formula  space group  functional  result  experiment
NiCd2  P4/mmm  DFT (r2SCAN)  crystallographic density D_x 8.29 g cm⁻³; cohesive energy of the solid 2.27 eV atom⁻¹; Fermi-level density of states 0.49 per eV per atom  -
Pb3FeO4(OH)  P63  r²SCAN+U  crystallographic density D_x 8.55 g cm⁻³; formation energy with respect to competing phases 141 meV per atom  -
Tm₂S₃  No. 148  DFT (r2SCAN)  crystallographic density D_x 5.75 g cm⁻³; formation energy with respect to competing phases 18 meV per atom  Tm2S3 (phase not stated): density 6.27 g/cm³ (pycnometry)
YNi₂Si₂  No. 139  r²SCAN+rVV10  crystallographic density D_x 5.94 g cm⁻³; cohesive energy of the solid 5.64 eV atom⁻¹; Fermi-level density of states 0.584 per eV per atom  -